Computed values

Formula & Space group & Case & Method & Remark & Result \\
\hline
GeBiTe3 & #148 & +4.5% uniaxial strain along [1-100] & rVV10 & without LO-TO splitting & highest zone-center phonon frequency 264 cm-1 \\
InAl5P3Sb3 & #156 & - & MACE-MPA-0 (machine-learned potential) & without LO-TO splitting & highest zone-center phonon frequency 402 cm-1 \\
ordered Mg0.25Hg0.25Zn0.5Te & #156 & - & PET-OMat-S (machine-learned potential) & - & shear modulus (Hill average) 15.91 GPa; Young's modulus (Hill average) 41.76 GPa; elastic constant C11 57.87 GPa; elastic constant C12 27.69 GPa; elastic constant C13 22.89 GPa; elastic constant C33 72.16 GPa \\
Ga4AsSb3 & R3m & - & HSE06 & - & formation energy -0.28 eV/atom \\
TiMn7Ge4 & #12 & - & LDA & doubtful: it includes the strain energy of another functional's geometry & energy of mixing from Mn2Ge and Ti2Ge in the I4/mmm structure -8.855 meV/atom \\
PtNO2F6 & #65 & at 2 GPa & LDA & - & density of states within about 0.2 eV of the Fermi level 0.695 states/eV per atom; spin polarisation near the Fermi level -57.92 %; largest spin moment on one atom 0.462 μB \\
Rb2VCl3F & Immm & - & PBE0-1/3 & not the ground state & calculated band gap 5.30 eV \\
PbCrF6 & #148 & on the lattice of CaCrF6 & MS-B86bl & - & density of states within about 0.2 eV of the Fermi level 0.811 states/eV per atom; spin polarisation near the Fermi level 100 %; largest spin moment on one atom 2.023 μB \\
Tl3BiSe4 & #139 & - & HSE06 & - & calculated band gap 0.00 eV \\
ordered Mg0.5Zn0.5Te & #122 & - & r2SCAN & - & lattice constant a 6.313 Å; lattice constant c 12.50 Å; density 4.599 g/cm³; mean distance to the nearest neighbour 2.693 Å \\
Ba3SiS5 & #140 & - & r2SCAN+D3(BJ) & - & mean electron effective mass 1.24 m_e \\
In7NAs6 & #160 & - & SevenNet-l3i5 (machine-learned potential) & - & shear modulus (Hill average) 17.69 GPa; Young's modulus (Hill average) 47.66 GPa; elastic constant C11 72.02 GPa; elastic constant C12 45.63 GPa; elastic constant C13 33.55 GPa; elastic constant C33 98.80 GPa \\
Ga4Al3NSb6 & R3m & - & r2SCAN & without LO-TO splitting & highest zone-center phonon frequency 587 cm-1 \\
SrAlLaIn & P4mm & - & PET-MAD-S 1.6 (machine-learned potential) & - & formation energy -0.41 eV/atom \\
RbHgInF6 & #149 & - & r2SCAN & - & density 4.823 g/cm³; mean distance to the nearest neighbour 2.195 Å; lattice constant a 5.944 Å; mean distance from the In site to its 6 nearest neighbours 2.087 Å \\
CuH2N & #113 & - & r2SCAN+D3(BJ) & - & volume 7.4 Å³/atom \\
SrMg4Sc & F-43m & +1.6% uniaxial strain along [110] & PET-OMat-S (machine-learned potential) & - & energy relative to the unstrained cell 0.834 meV/atom; uniaxial stress, positive in tension 0.603 GPa \\
In2ZrF6 & #164 & -2.4% biaxial strain in the (0001) plane & rVV10 & - & energy relative to the unstrained cell 2.938 meV/atom; mean in-plane stress, positive in tension -1.136 GPa \\
Ag2SiTe3 & Imm2 & - & PET-OMat-S (machine-learned potential) & - & bulk modulus 39 GPa \\
ScTiO & #129 & - & r2SCAN & - & formation energy -2.12 eV/atom \\
VS2 & #166 & - & rVV10 & not the ground state; doubtful & density 3.552 g/cm³; mean distance to the nearest neighbour 2.370 Å; lattice constant a 3.217 Å; lattice constant c 18.01 Å; mean distance from the V site to its 6 nearest neighbours 2.370 Å \\
Ta2NbMoC3 & #160 & - & SevenNet-l3i5 (machine-learned potential) & - & shear modulus (Hill average) 94.95 GPa; Young's modulus (Hill average) 253.6 GPa; elastic constant C11 396.9 GPa; elastic constant C12 196.9 GPa; elastic constant C13 188.8 GPa; elastic constant C33 370.6 GPa \\
ordered MgS0.25Te0.75 & #8 & +2% biaxial strain in the (001) plane & r2SCAN & without LO-TO splitting & highest zone-center phonon frequency 314 cm-1 \\
Zr5In & #65 & - & HSE06 & - & calculated band gap 0.00 eV \\
LuAlTa2O8 & #10 & - & HSE06 & - & formation energy -3.13 eV/atom \\
YPtInAl4 & #123 & - & r2SCAN & - & formation energy -0.66 eV/atom \\
Pd3Cu2Ag & #164 & - & rSCAN & - & density of states within about 0.4 eV of the Fermi level 0.950 states/eV per atom \\
Al3AsSb2 & P3m1 & - & MS0 & - & formation energy -0.35 eV/atom \\
SrSnTeO6 & P312 & - & PBE0-1/3 & - & lowest optical phonon at the zone centre (negative if imaginary) 125.5 cm⁻¹ \\
Cs2Li4BrCl5 & #121 & - & PBEsol & - & formation energy -1.87 eV/atom \\
Ti2AgCu & #99 & - & PET-MAD-S 1.6 (machine-learned potential) & - & lowest optical phonon at the zone centre (negative if imaginary) 145.6 cm⁻¹ \\
IrAlO4 & #65 & - & MS0 & - & density of states within about 0.2 eV of the Fermi level 0.385 states/eV per atom \\